Calculated properties

ωB97M-V//r2SCAN+rVV10 with a CCSD(T) cluster correction predicts that the etch step (*O)2SiF2 + ClF3(g) → (*O)SiF3 + *OClF2 (ClF3 breaking the Si-O back bond) on α-quartz SiO2(0001) with 9.7 F per nm² (simulation cell with a 1.44 nm² cross-section parallel to the surface) (remark: r2SCAN+rVV10 missed its lab check on barriers; a lower path may exist; other bonds change too) has a reverse barrier of 0.71 eV.

HSE06 (relaxed in HSE06) gives an interstitial O2 molecule in amorphous InGaZnO4 (at a site beside a void where it rests at charge 0 as a triplet O2 molecule, with O bonded to no metal, and O bonded to Zn at 2.25 Å, Fermi level at the conduction band minimum, against O2 gas) (remark: a learned potential made the glass; not checked against measurements, and a related check on crystals missed; without dispersion; one site in one model) a defect formation energy, q = 0 of 1.59 eV, a defect formation energy, q = -1 of 0.74 eV and a defect formation energy, q = -2 of 0.30 eV.